{"formula": "gaseous In(EtCp)Me⁺", "case": "singlet, cation of: (ethylcyclopentadienyl)(methyl)indium", "xc": "ωB97X-D3(BJ)", "Hirshfeld charge on In [e]": 0.71, "Hirshfeld charge of the ethylcyclopentadienyl group [e]": 0.25, "methyl ligand Hirshfeld charge q(Me) [e]": 0.04}
{"formula": "gaseous InH2(NHtBu)⁻", "case": "doublet, anion of: (tert-butylamido)dihydridoindium", "xc": "ωB97X-D3(BJ)", "Hirshfeld charge on In [e]": -0.06, "charge from Hirshfeld population analysis on each terminal H bound to the central In [e]": -0.22, "Hirshfeld charge on the tert-butylamido ligand [e]": -0.48, "integrated spin density on the In atom (Hirshfeld partitioning)": 0.73, "Hirshfeld spin on each terminal H bound directly to the central In": 0.07, "Hirshfeld spin population on the tert-butylamido ligand": 0.14}
{"formula": "gaseous InMe2(acac)⁻", "case": "doublet, anion of: (acetylacetonato)dimethylindium", "xc": "ωB97X-D3(BJ)", "Hirshfeld charge on In [e]": 0.60, "charge per CH3 ligand (Hirshfeld) [e]": -0.28, "Hirshfeld charge on the acac ligand [e]": -1.04, "integrated spin density on the In atom (Hirshfeld partitioning)": 0.02, "Hirshfeld spin population ρ_spin of each coordinated methyl group": 0, "Hirshfeld spin population on the acetylacetonato ligand": 0.97}
{"formula": "gaseous InF2Cl⁺", "case": "doublet, cation of: chlorodifluoroindium", "xc": "ωB97X-D3(BJ)", "Hirshfeld charge on In [e]": 1.12, "charge on each fluorine atom by Hirshfeld partitioning [e]": -0.24, "Hirshfeld charge on Cl [e]": 0.35, "integrated spin density on the In atom (Hirshfeld partitioning)": 0.02, "per-atom F Hirshfeld spin population": 0.00, "integrated spin density on the Cl atom (Hirshfeld partitioning)": 0.98}
{"formula": "gaseous InMe3(OMe2)⁻", "case": "doublet, in loosely held pieces, anion of: (dimethyl ether)trimethylindium", "xc": "ωB97X-D3(BJ)", "remark": "the ion is at best metastable", "Hirshfeld charge on In [e]": 0.09, "integrated spin density on the In atom (Hirshfeld partitioning)": 0.74}
{"formula": "gaseous InMeF⁻", "case": "singlet, anion of: fluoro(methyl)indium", "xc": "ωB97X-D3(BJ)", "Hirshfeld charge on In [e]": -0.08, "methyl ligand Hirshfeld charge q(Me) [e]": -0.42, "Hirshfeld charge on F [e]": -0.50}
{"formula": "gaseous InH2(iPr)", "case": "name: dihydrido(isopropyl)indium", "xc": "ωB97X-D3(BJ)", "Hirshfeld charge on In [e]": 0.47, "charge from Hirshfeld population analysis on each terminal H bound to the central In [e]": -0.16, "Hirshfeld charge on the isopropyl group [e]": -0.15}
{"formula": "gaseous InH(OMe)⁺", "case": "singlet, cation of: hydrido(methoxo)indium", "xc": "ωB97X-D3(BJ)", "Hirshfeld charge on In [e]": 1.08, "Hirshfeld (stockholder) charge of the terminal H directly attached to the central In [e]": 0.01, "net Hirshfeld charge on the methoxide ligand [e]": -0.09}
{"formula": "gaseous InCl3(NHMe2)⁺", "case": "doublet, in loosely held pieces, cation of: trichloro(dimethylamine)indium", "xc": "ωB97X-D3(BJ)", "Hirshfeld charge on In [e]": 0.71, "minimum Hirshfeld charge on a single Cl atom [e]": -0.21, "highest q_Hirshfeld among the Cl atoms [e]": -0.14, "integrated spin density on the In atom (Hirshfeld partitioning)": 0.00, "lowest Hirshfeld spin population among the chlorine atoms": 0.00, "maximum Hirshfeld atomic spin population for Cl": 0.01}
{"formula": "gaseous InH2(OEt)", "case": "name: ethoxodihydridoindium", "xc": "ωB97X-D3(BJ)", "Hirshfeld charge on In [e]": 0.57, "lowest Hirshfeld charge of any monatomic H ligand on the In centre [e]": -0.13, "most positive charge from Hirshfeld population analysis for a terminal hydrogen attached to the indium centre [e]": -0.12, "Hirshfeld group charge q(OEt) [e]": -0.32}
{"formula": "gaseous InMe(O2CH)", "case": "name: (formato)(methyl)indium", "xc": "ωB97X-D3(BJ)", "Hirshfeld charge on In [e]": 0.49, "methyl ligand Hirshfeld charge q(Me) [e]": -0.13, "Hirshfeld charge on the formato ligand [e]": -0.36, "integrated spin density on the In atom (Hirshfeld partitioning)": 0.69, "Hirshfeld spin on the Me ligand": 0.23, "Hirshfeld spin population on the formato ligand": 0.08}
{"formula": "gaseous InI3⁻", "case": "doublet, anion of: indium triiodide", "xc": "ωB97X-D3(BJ)", "Hirshfeld charge on In [e]": 0.13, "charge on each iodine atom by Hirshfeld partitioning [e]": -0.38, "integrated spin density on the In atom (Hirshfeld partitioning)": 0.58, "per-atom I Hirshfeld spin population": 0.14}
{"formula": "gaseous In(SiH3)⁻", "case": "doublet, anion of: (silyl)indium", "xc": "ωB97X-D3(BJ)", "Hirshfeld charge on In [e]": -0.48, "Hirshfeld partial charge on the silyl ligand [e]": -0.52, "integrated spin density on the In atom (Hirshfeld partitioning)": 0.85, "sum of Hirshfeld atomic spin populations over the silyl ligand": 0.15}
{"formula": "gaseous InMe2(OAc)", "case": "name: (acetato)dimethylindium", "xc": "ωB97X-D3(BJ)", "Hirshfeld charge on In [e]": 0.64, "charge per CH3 ligand (Hirshfeld) [e]": -0.15, "Hirshfeld charge on the acetato ligand [e]": -0.33}
{"formula": "gaseous InHEt", "case": "name: ethylhydridoindium", "xc": "ωB97X-D3(BJ)", "Hirshfeld charge on In [e]": 0.34, "Hirshfeld (stockholder) charge of the terminal H directly attached to the central In [e]": -0.16, "Hirshfeld charge of the ethyl ligand [e]": -0.17, "integrated spin density on the In atom (Hirshfeld partitioning)": 0.71, "spin population (Hirshfeld) of the terminal hydrogen attached to the central indium": 0.11, "Hirshfeld spin pop. on Et": 0.18}
{"formula": "gaseous InOI⁻", "case": "doublet, anion of: iodooxoindium", "xc": "ωB97X-D3(BJ)", "Hirshfeld charge on In [e]": 0.09, "Hirshfeld charge on O [e]": -0.62, "Hirshfeld charge on I [e]": -0.47, "integrated spin density on the In atom (Hirshfeld partitioning)": 0.37, "integrated spin density on the O atom (Hirshfeld partitioning)": 0.51, "integrated spin density on the I atom (Hirshfeld partitioning)": 0.12}
{"formula": "gaseous InMe(nPr)", "case": "name: methyl(propyl)indium", "xc": "ωB97X-D3(BJ)", "Hirshfeld charge on In [e]": 0.34, "methyl ligand Hirshfeld charge q(Me) [e]": -0.20, "Hirshfeld charge on the propyl ligand [e]": -0.15, "integrated spin density on the In atom (Hirshfeld partitioning)": 0.70, "Hirshfeld spin on the Me ligand": 0.13, "Hirshfeld spin population on the propyl ligand": 0.16}
{"formula": "gaseous InCl2(PH3)⁺", "case": "singlet, cation of: dichloro(phosphine)indium", "xc": "ωB97X-D3(BJ)", "Hirshfeld charge on In [e]": 0.74, "charge on each chlorine atom by Hirshfeld partitioning [e]": -0.13, "Hirshfeld fragment charge q(phosphine) [e]": 0.52}
{"formula": "gaseous InFCl⁻", "case": "singlet, anion of: chlorofluoroindium", "xc": "ωB97X-D3(BJ)", "Hirshfeld charge on In [e]": 0.02, "Hirshfeld charge on F [e]": -0.49, "Hirshfeld charge on Cl [e]": -0.53}
{"formula": "gaseous InEt2Cl⁺", "case": "doublet, cation of: chlorodiethylindium", "xc": "ωB97X-D3(BJ)", "Hirshfeld charge on In [e]": 0.75, "least positive Hirshfeld charge on one ethyl ligand [e]": 0.11, "most positive Hirshfeld charge on one ethyl ligand [e]": 0.29, "Hirshfeld charge on Cl [e]": -0.15, "integrated spin density on the In atom (Hirshfeld partitioning)": 0.13, "lowest Hirshfeld spin population on one ethyl ligand": 0.12}
{"formula": "gaseous InS⁺", "case": "triplet, cation of: indium monosulfide", "xc": "ωB97X-D3(BJ)", "Hirshfeld charge on In [e]": 0.75, "Hirshfeld charge on S [e]": 0.25, "integrated spin density on the In atom (Hirshfeld partitioning)": 0.04, "integrated spin density on the S atom (Hirshfeld partitioning)": 1.97}
{"formula": "gaseous InCl2(OPh)⁻", "case": "doublet, anion of: dichloro(phenoxo)indium", "xc": "ωB97X-D3(BJ)", "Hirshfeld charge on In [e]": 0.35, "charge on each chlorine atom by Hirshfeld partitioning [e]": -0.40, "Hirshfeld charge on the phenoxo ligand [e]": -0.55, "integrated spin density on the In atom (Hirshfeld partitioning)": 0.69, "lowest Hirshfeld spin population among the chlorine atoms": 0.10, "maximum Hirshfeld atomic spin population for Cl": 0.11}
{"formula": "gaseous InMe2(OAc)⁺", "case": "doublet, cation of: (acetato)dimethylindium", "xc": "ωB97X-D3(BJ)", "Hirshfeld charge on In [e]": 0.82, "least positive methyl ligand charge (Hirshfeld) [e]": 0.04, "most positive net charge on a single CH3 ligand from Hirshfeld population analysis [e]": 0.25, "Hirshfeld charge on the acetato ligand [e]": -0.11, "integrated spin density on the In atom (Hirshfeld partitioning)": 0.13, "Hirshfeld spin population per methyl ligand (minimum value)": 0.09}
{"formula": "gaseous InF3(OMe2)⁺", "case": "doublet, in loosely held pieces, cation of: (dimethyl ether)trifluoroindium", "xc": "ωB97X-D3(BJ)", "Hirshfeld charge on In [e]": 1.05, "minimum Hirshfeld charge on a single F atom [e]": -0.31, "highest q_Hirshfeld among the F atoms [e]": -0.28, "integrated spin density on the In atom (Hirshfeld partitioning)": 0.00, "lowest Hirshfeld spin population among the fluorine atoms": 0.00, "maximum Hirshfeld atomic spin population for F": 0.01}